Compound; Symmetry; Method; Remark; Highest-frequency Γ mode without LO–TO splitting [cm⁻¹]
AsCdOY; P4/nmm; PBEsol; without LO-TO splitting; 453